aqueous species Al(C<sub>5</sub>H<sub>7</sub>O<sub>2</sub>)<sub>2</sub>(H<sub>2</sub>O)<sub>2</sub>⁺, octahedral, singlet, ligand bound by 4 carbonyl O; ligand, in any protonation state: acetylacetonate by B3LYP-D4/C-PCM with no outer waters → O-H bond length of the most positive H 0.972 Å, zero-point energy 725.0 kJ/mol, coordination number of Al 6
aqueous [Mn(NH2OH)2(H2O)4]²⁺, octahedral, sextet, ligand bound by 1 O on N and 1 amine N, protonated at O on N and amine N; ligand, in any protonation state: hydroxylamine by B3LYP-D4/C-PCM with no outer waters → O-H bond length of the most positive H 0.971 Å, zero-point energy 479.5 kJ/mol, coordination number of Mn 6
aqueous [Mn(C3H2O4)(H2O)4], octahedral, sextet, ligand bound by 2 carboxyl O; ligand, in any protonation state: malonate by B3LYP-D4/C-PCM with no outer waters → O-H bond length of the most positive H 0.971 Å, zero-point energy 392.2 kJ/mol, coordination number of Mn 6
[TaO(C<sub>2</sub>H<sub>4</sub>NO<sub>2</sub>)(OH)<sub>2</sub>(H<sub>2</sub>O)] in aqueous solution, distorted octahedral, singlet, ligand bound by 1 amine N and 1 carboxyl O; ligand, in any protonation state: glycinate by B3LYP-D4/C-PCM with no outer waters → O-H bond length of the most positive H 0.971 Å, zero-point energy 325.0 kJ/mol, coordination number of Ta 6
[Ni(C<sub>2</sub>H<sub>7</sub>NO)(H<sub>2</sub>O)<sub>4</sub>]²⁺ dissolved in water, octahedral, triplet, ligand bound by 1 alcohol OH and 1 amine N, protonated at coordinated alcohol O; ligand, in any protonation state: ethanolamine by B3LYP-D4/C-PCM with no outer waters → O-H bond length of the most positive H 0.971 Å, zero-point energy 527.0 kJ/mol, coordination number of Ni 6
aqueous [Co(OH)3(H2O)]⁻, distorted tetrahedral, quartet by B3LYP-D4/C-PCM with no outer waters → O-H bond length of the most positive H 0.971 Å, zero-point energy 156.5 kJ/mol, coordination number of Co 4
aqueous [Al(C6H5O7)(OH)(H2O)2]⁻, octahedral, singlet, ligand bound by 1 alcohol OH and 2 carboxyl O, protonated at coordinated alcohol O; ligand, in any protonation state: citrate by B3LYP-D4/C-PCM with no outer waters → O-H bond length of the most positive H 0.972 Å, zero-point energy 478.7 kJ/mol, coordination number of Al 6
[NbO(C<sub>2</sub>O<sub>4</sub>)(OH)<sub>2</sub>(H<sub>2</sub>O)]- (solvent: water), distorted octahedral, singlet, ligand bound by 2 carboxyl O; ligand, in any protonation state: oxalate by B3LYP-D4/C-PCM with no outer waters → O-H bond length of the most positive H 0.971 Å, zero-point energy 207.5 kJ/mol, coordination number of Nb 6
aqueous [Bi(OH)4]⁻, seesaw, singlet by B3LYP-D4/C-PCM with no outer waters → O-H bond length of the most positive H 0.971 Å, zero-point energy 126.7 kJ/mol, coordination number of Bi 4
aqueous species LaF<sub>2</sub>(H<sub>2</sub>O)<sub>6</sub>⁺, eight-coordinate dodecahedral, singlet spin state by B3LYP-D4/C-PCM with no outer waters → O-H bond length of the most positive H 0.970 Å, zero-point energy 370.5 kJ/mol, coordination number of La 8
[Pt(NH<sub>3</sub>)(H<sub>2</sub>O)<sub>3</sub>]²⁺ dissolved in water, sq. planar, 2S + 1 = 1 by B3LYP-D4/C-PCM with no outer waters → O-H bond length of the most positive H 0.976 Å, zero-point energy 307.4 kJ/mol, coordination number of Pt 4
[GeF<sub>2</sub>(OH)<sub>3</sub>]- (solvent: water), triangular bipyramid, multiplicity 1 by B3LYP-D4/C-PCM with no outer waters → O-H bond length of the most positive H 0.970 Å, zero-point energy 118.9 kJ/mol, coordination number of Ge 5
[Ru(NH<sub>3</sub>)<sub>4</sub>(H<sub>2</sub>O)<sub>2</sub>]²⁺ dissolved in water, singlet octahedral complex by B3LYP-D4/C-PCM with no outer waters → O-H bond length of the most positive H 0.971 Å, zero-point energy 540.4 kJ/mol, coordination number of Ru 6
aqueous species Cd(C<sub>2</sub>H<sub>2</sub>N<sub>3</sub>)(H<sub>2</sub>O)<sub>5</sub>⁺, octahedral, singlet, ligand bound by 1 ring N; ligand, in any protonation state: 1,2,4-triazole by B3LYP-D4/C-PCM with no outer waters → O-H bond length of the most positive H 0.971 Å, zero-point energy 442.8 kJ/mol, coordination number of Cd 6
[CaCl(OH)(H<sub>2</sub>O)<sub>5</sub>] in aqueous solution, distorted pentagonal bipyramidal, singlet by B3LYP-D4/C-PCM with no outer waters → O-H bond length of the most positive H 0.970 Å, zero-point energy 342.5 kJ/mol, coordination number of Ca 7
aqueous [Fe(NH3)(H2O)5]²⁺, octahedral, quintet by B3LYP-D4/C-PCM with no outer waters → O-H bond length of the most positive H 0.971 Å, zero-point energy 416.2 kJ/mol, coordination number of Fe 6
[TaO(C<sub>2</sub>H<sub>4</sub>NO<sub>2</sub>)(OH)<sub>3</sub>]- (solvent: water), distorted octahedral, singlet, ligand bound by 1 amine N and 1 carboxyl O; ligand, in any protonation state: glycinate by B3LYP-D4/C-PCM with no outer waters → O-H bond length of the most positive H 0.968 Å, zero-point energy 290.1 kJ/mol, coordination number of Ta 6
aqueous species VO(C<sub>6</sub>H<sub>7</sub>O<sub>7</sub>)(OH)(H<sub>2</sub>O)⁺, distorted octahedral, singlet, ligand bound by 1 alcohol O and 2 carboxyl O, protonated at carboxyl O ×3; ligand, in any protonation state: citrate by B3LYP-D4/C-PCM with no outer waters → O-H bond length of the most positive H 0.973 Å, zero-point energy 487.3 kJ/mol, coordination number of V 6
[Mn(HO<sub>2</sub>)<sub>2</sub>(H<sub>2</sub>O<sub>2</sub>)(OH)(H<sub>2</sub>O)<sub>2</sub>] in aqueous solution, octahedral, quintet, ligand bound by 2 O and 1 OH, protonated at O ×3 and coordinated O; ligand, in any protonation state: peroxide by B3LYP-D4/C-PCM with no outer waters → O-H bond length of the most positive H 0.973 Å, zero-point energy 327.0 kJ/mol, coordination number of Mn 6
aqueous [TeO<sub>2</sub>(OH)<sub>2</sub>]²⁻ ion, disphenoidal, singlet by B3LYP-D4/C-PCM with no outer waters → O-H bond length of the most positive H 0.971 Å, zero-point energy 74.3 kJ/mol, coordination number of Te 4
[Sr(OH)<sub>2</sub>(H<sub>2</sub>O)<sub>6</sub>] in aqueous solution, distorted square antiprismatic, singlet by B3LYP-D4/C-PCM with no outer waters → O-H bond length of the most positive H 0.970 Å, zero-point energy 422.9 kJ/mol, coordination number of Sr 8
[In(C<sub>3</sub>H<sub>4</sub>N<sub>2</sub>)(OH)(H<sub>2</sub>O)<sub>4</sub>]²⁺ dissolved in water, octahedral, singlet, ligand bound by 1 ring N, protonated at ring N; ligand, in any protonation state: pyrazole by B3LYP-D4/C-PCM with no outer waters → O-H bond length of the most positive H 0.973 Å, zero-point energy 481.7 kJ/mol, coordination number of In 6
aqueous species In(C<sub>5</sub>H<sub>7</sub>NO<sub>4</sub>)(H<sub>2</sub>O)<sub>3</sub>⁺, distorted octahedral, singlet, ligand bound by 1 amine N and 2 carboxyl O; ligand, in any protonation state: L-glutamate by B3LYP-D4/C-PCM with no outer waters → O-H bond length of the most positive H 0.973 Å, zero-point energy 538.5 kJ/mol, coordination number of In 6
[HfCl<sub>2</sub>(OH)<sub>2</sub>(H<sub>2</sub>O)<sub>2</sub>] in aqueous solution, S = 0 state in a distorted octahedral environment by B3LYP-D4/C-PCM with no outer waters → O-H bond length of the most positive H 0.972 Å, zero-point energy 193.4 kJ/mol, coordination number of Hf 6
aqueous species TiOCl(H<sub>2</sub>O)<sub>4</sub>⁺, S = 0 state in a distorted octahedral environment by B3LYP-D4/C-PCM with no outer waters → O-H bond length of the most positive H 0.972 Å, zero-point energy 269.9 kJ/mol, coordination number of Ti 6
aqueous [Cu(C<sub>6</sub>H<sub>5</sub>O<sub>7</sub>)(H<sub>2</sub>O)]²⁻ ion, roughly tetrahedral, singlet, ligand bound by 1 alcohol OH and 2 carboxyl O, protonated at coordinated alcohol O; ligand, in any protonation state: citrate by B3LYP-D4/C-PCM with no outer waters → O-H bond length of the most positive H 0.971 Å, zero-point energy 369.5 kJ/mol, coordination number of Cu 4
aqueous [Ag(C3H4N2)(H2O)2]⁺, T-shaped, singlet, ligand bound by 1 ring N, protonated at ring N; ligand, in any protonation state: imidazole by B3LYP-D4/C-PCM with no outer waters → O-H bond length of the most positive H 0.971 Å, zero-point energy 315.1 kJ/mol, coordination number of Ag 3
[CrF<sub>2</sub>(OH)(H<sub>2</sub>O)<sub>3</sub>] in aqueous solution, octahedral, spin multiplicity 4 by B3LYP-D4/C-PCM with no outer waters → O-H bond length of the most positive H 0.973 Å, zero-point energy 239.4 kJ/mol, coordination number of Cr 6
aqueous [SnCl(OH)5]²⁻, octahedral, singlet by B3LYP-D4/C-PCM with no outer waters → O-H bond length of the most positive H 0.970 Å, zero-point energy 167.7 kJ/mol, coordination number of Sn 6
[Ge(HO<sub>2</sub>)<sub>2</sub>(OH)<sub>2</sub>(H<sub>2</sub>O)] in aqueous solution, trigonal bipyramidal, singlet, ligand bound by 2 O, protonated at O ×2; ligand, in any protonation state: peroxide by B3LYP-D4/C-PCM with no outer waters → O-H bond length of the most positive H 0.974 Å, zero-point energy 228.6 kJ/mol, coordination number of Ge 5
aqueous [Ni(C6H5O)(H2O)5]⁺, octahedral, triplet, ligand bound by 1 phenolic O; ligand, in any protonation state: phenolate by B3LYP-D4/C-PCM with no outer waters → O-H bond length of the most positive H 0.971 Å, zero-point energy 570.7 kJ/mol, coordination number of Ni 6
[AsO<sub>2</sub>(HO<sub>2</sub>)<sub>2</sub>]- (solvent: water), distorted tetrahedral, singlet, ligand bound by 2 O, protonated at O ×2; ligand, in any protonation state: peroxide by B3LYP-D4/C-PCM with no outer waters → O-H bond length of the most positive H 0.976 Å, zero-point energy 104.7 kJ/mol, coordination number of As 4